## amorphous indium gallium oxide (In:Ga = 1:1 in atomic ratio) with interstitial hydrogen, mean across 9 OH sites, each with 2 In and 1 Ga next to its O, Fermi level at the bottom of the conduction band, with respect to ½H2
hybrid DFT (HSE06) results
remark: a learned potential made the glass; not checked against measurements
E_f (q = +1): -0.79 eV

## interstitial O in amorphous In-Zn oxide (In:Zn = 1:5), at a site where it rests at charge 0 as a peroxide ion, with O bonded to Zn at 1.99 Å, In at 2.21 Å, and O bonded to Zn at 2.03 Å, In at 2.20 Å, In at 2.47 Å, Fermi level at the conduction band minimum, against ½O2
DFT (r2SCAN) results
remark: a learned potential made the glass; not checked against measurements, and a related check on crystals missed; a single hole may be bound too weakly; one site in one model; includes a lasting rearrangement of the glass
E_f (q = -1): 0.08 eV

## O interstitial near the amorphous Al2O3/amorphous InGaZn4O7 interface, 7.0 Å into the amorphous InGaZn4O7 from interface 2, bonded to 1 In + 3 Zn at charge +2, bonded to 1 Ga + 2 In + 1 Zn at charge -2, Fermi level at the VBM of amorphous InGaZn4O7, against O2 molecules
DFT (r2SCAN) results
remark: one site in one model; the defect moves or rebonds away from this site; not converged with the cell's size; not checked against measurements
E_f (q = -2): 1.64 eV

## CHCHC on the Ni/Si-terminated NiSi(010) surface (b < a < c setting)
r²SCAN+rVV10//rev-vdW-DF2 results
remark: the same calculation in rev-vdW-DF2 missed its lab check
formation energy referenced to gas-phase CH4 and H2: 3.27 eV

## COOH adsorbed on Mo(110) precovered with 2.3 (Cp) per nm², 1.75 nm² cell
rev-vdW-DF2 results
remark: this method missed its lab check on clean surfaces
formation energy (gas-phase references: H2O, CH4, H2): 0.45 eV

## one extra H2O molecule (intact or dissociated into two OH groups) in a-InGaZnO4 (cooling rate 3 K/ps), at a site beside a void where it rests at charge 0 as two hydroxyls, with O bonded to In at 2.18 Å, In at 2.31 Å, Zn at 2.38 Å, and O bonded to Zn at 2.05 Å, In at 2.12 Å, In at 2.38 Å, Fermi level at the conduction band minimum, against water vapour
DFT (r2SCAN) results
remark: a learned potential made the glass; not checked against measurements, and a related check on crystals missed; without dispersion; one site in one model
E_f (q = 0): -0.64 eV

## AlCp adsorbed on Al/Ir-terminated IrAl(110)
optB88-vdW//rev-vdW-DF2 results
remark: the same calculation in rev-vdW-DF2 missed its lab check
formation energy (against AlCp(g)): -3.28 eV
formation energy referenced to solid Al and gas-phase CH4 and H2: 3.31 eV

## TaH2Cp adsorbed on Si-terminated TaSi2(10-12)
rev-vdW-DF2 results
remark: this method missed its lab check; the surface itself rearranges
formation energy referenced to solid Ta and gas-phase CH4 and H2: 2.96 eV

## V_O near the interfaces of a HfO2/SiO2 bilayer on Si(001), 2.2 Å into the amorphous SiO2 from interface 4, the lower (001) face of Si against SiO2, at a site bonded to 2 Si, Fermi level at the VBM of Si, against O2 molecules
HISS results
remark: one site in one model; not checked against measurements
E_f (q = +1): 5.68 eV
E_f (q = 0): 5.52 eV

## Al(CH3)2 surface species on a RuAl(100) slab with aluminum termination
optB88-vdW//rev-vdW-DF2 results
remark: the same calculation in rev-vdW-DF2 missed its lab check
formation energy referenced to solid Al and gas-phase CH4 and H2: 0.69 eV

## a Mo vacancy near the interface of h-BN on monolayer MoS2, 3.1 Å into the monolayer MoS2 from interface 2, at a site bonded to 6 S, Fermi level at the VBM of monolayer MoS2, against bcc Mo
HSE06+D3(BJ) results
remark: one site in one model; not converged with the cell's size; a hybrid's energy for a metal is a doubtful reference; not checked against measurements
E_f (q = -2): 10.53 eV

## Ta(HBr)(NH)Br2_ad on N-term. ε-TaN(10-11)
rev-vdW-DF2 results
remark: this method missed its lab check; some starts fell apart, so it may be short-lived
formation energy referenced to solid Ta and gas-phase HBr, NH3 and H2: -6.05 eV

## Al(C2H5)Cp adsorbed on Al/Ni-terminated NiAl(110)
RPBE//rev-vdW-DF2 results
remark: the same calculation in rev-vdW-DF2 missed its lab check
formation energy referenced to solid Al and gas-phase CH4 and H2: 7.92 eV

## CCHCHCCCHC/Ir(211)
rev-vdW-DF2 results
remark: this method missed its lab check
formation energy referenced to gas-phase CH4 and H2: 7.43 eV

## oxygen vacancy (V_O) in the vicinity of the Si2N2O/Si(001) interface, 1.8 Å inside amorphous Si2N2O from interface 2, site with 2 bonds to Si, EF set at EV of Si, exchange with O2 molecules
hybrid DFT (HSE06) results
remark: one site in one model; a lower state of another sort isn't counted; not checked against measurements
E_f (q = +1): 4.98 eV

## H interstitial in 3:2:1 (In:Ga:Zn) amorphous In-Ga-Zn oxide, mean over 7 sites with 1 In + 1 Zn around the site, Fermi level at the conduction band minimum, against ½H2
hybrid DFT (HSE06) results
remark: a learned potential made the glass; not checked against measurements
defect formation energy for q = -1, with only the hydride counted at q = -1: 1.14 eV

## substitutional N on the O site in amorphous In-Ga-O (In:Ga = 2:1), O site originally coordinated by two Ga (1.92, 1.93 Å) and two In (2.12, 2.17 Å), Fermi level at the CBM, relative to ½N2 and ½O2
DD-PBE0 results
remark: a learned potential made the glass; not checked against measurements, and a related check on crystals missed; a single hole may be bound too weakly; one site in one model
E_f (q = 0): 5.17 eV

## Cl interstitial in 5:1:3 (In:Ga:Zn) amorphous In-Ga-Zn oxide, site optimized at q = -1 to chloride, Cl bound to In neighbors at 2.71 Å, 2.76 Å and 2.85 Å, εF at the CBM, Cl chemical potential from ½Cl2
DD-PBE0 results
remark: a learned potential made the glass; not checked against measurements; one site in one model
E_f (q = -1): -1.41 eV

## Ti(cyclo[CCHCHCHCH])Cp adsorbed on Si-terminated TiSi(210) (axes b < c < a)
optB88-vdW//rev-vdW-DF2 results
remark: the same calculation in rev-vdW-DF2 missed its lab check
formation energy referenced to solid Ti and gas-phase CH4 and H2: 8.90 eV

## O vacancy close to the interface between SiO2 and 4H-SiC(11-20), 2.0 Å into the amorphous SiO2 from interface 1, at a site bonded to 2 Si, Fermi level at the VBM of 4H-SiC, against O2 molecules
hybrid DFT (HSE06) results
remark: one site in one model; the defect moves or rebonds away from this site; a nearby site is lower; a lower state of another sort isn't counted; not converged with the cell's size; not checked against measurements
E_f (q = -2): 10.69 eV

## CH3C(CH)N/Cu(111)
RPBE//rev-vdW-DF2 results
remark: the same calculation in rev-vdW-DF2 missed its lab check
formation energy (gas-phase references: CH4, NH3, H2): 5.88 eV

## Si2 surface species on an Al3Ti(110) slab with aluminum termination
r²SCAN+rVV10//rev-vdW-DF2 results
remark: the same calculation in rev-vdW-DF2 missed its lab check
formation energy referenced to gas-phase SiH4 and H2: -0.17 eV

## SiHCl2 adsorbed on Si-terminated C49-TiSi2(021) (axes a < c < b)
r²SCAN+rVV10//rev-vdW-DF2 results
remark: the same calculation in rev-vdW-DF2 missed its lab check
formation energy (gas-phase references: HCl, SiH4, H2): -2.65 eV

## V_O near the a-HfO2/a-In3GaZn2O8 interface, 3-coordinated site (all Hf) in a-HfO2, 5.5 Å away from interface 2, EF at the top of the a-In3GaZn2O8 valence band, μ set by molecular O2
hybrid DFT (HSE06) results
remark: one site in one model; not converged with the cell's size; a lower structure may be missing; not checked against measurements
E_f (q = +2): -2.03 eV

## nitrogen-on-oxygen substitutional defect in amorphous indium-gallium-zinc oxide (In:Ga:Zn molar ratio of 1:4:1), oxygen position formerly bound to gallium at 1.85, 1.90 and 2.13 Å and zinc at 2.20 Å, Fermi level at the bottom of the conduction band, relative to half a molecule each of N2 and O2
DFT (r2SCAN) results
remark: a learned potential made the glass; not checked against measurements, and a related check on crystals missed; one site in one model; includes a lasting rearrangement of the glass
E_f (q = +1): 5.22 eV

## MoO2(HCl)(NH) adsorbed on Mo/N-terminated β-Mo2N(001)
r²SCAN+rVV10//rev-vdW-DF2 results
remark: the same calculation in rev-vdW-DF2 missed its lab check; some starts fell apart, so it may be short-lived
ΔEf (vs. Mo(s), HCl(g), NH3(g), H2O(g), H2(g)): -2.98 eV

## CH3C(O)2CHC(CH)O/Ru(10-15)
RPBE//rev-vdW-DF2 results
remark: the same calculation in rev-vdW-DF2 missed its lab check
formation energy (gas-phase references: CH4, H2O, H2): 7.14 eV

## amorphous In-Zn-O (In:Zn = 2:1) containing one interstitial O2 molecule, at a site beside a void where it rests at charge 0 as a triplet O2 molecule, with O bonded to Zn at 2.33 Å, and O bonded to Zn at 2.35 Å, Fermi level at the conduction band minimum, against O2 gas
HSE06 (relaxed in HSE06) results
remark: a learned potential made the glass; not checked against measurements, and a related check on crystals missed; without dispersion; one site in one model
E_f (q = 0): 1.26 eV

## V_O near the a-Al2O3/a-InGa3Zn2O8 interface, 4-coordinated site (all Al) in a-Al2O3, 3.2 Å away from interface 1, EF at the top of the a-InGa3Zn2O8 valence band, μ set by molecular O2
HISS results
remark: one site in one model; a lower structure may be missing; not checked against measurements
E_f (q = +2): -2.29 eV

## one added water molecule (whole or as two hydroxyls) in amorphous In-Ga oxide (In:Ga = 3:1), at a site beside a void where it rests at charge 0 as two hydroxyls, with O bonded to Ga at 1.97 Å, In at 2.23 Å, In at 2.63 Å, and O bonded to Ga at 1.91 Å, In at 2.28 Å, Fermi level at the conduction band minimum, against water vapour
hybrid DFT (HSE06) results
remark: a learned potential made the glass; not checked against measurements, and a related check on crystals missed; without dispersion; one site in one model
E_f (q = 0): -0.89 eV

## CNH2 adsorbed on W(110)
optB88-vdW//rev-vdW-DF2 results
remark: the same calculation in rev-vdW-DF2 missed its lab check
formation energy (gas-phase references: CH4, NH3, H2): 0.27 eV

## Si monovacancy near the interface between HfO2 and Si(001), 3.1 Å into the Si from interface 1, the upper (001) face of Si against HfO2, at a site bonded to 4 Si, Fermi level at the VBM of Si, against Si
hybrid DFT (HSE06) results
remark: one site in one model; includes a wider rearrangement of the stack; not converged with the cell's size; not checked against measurements
E_f (q = +2): 1.89 eV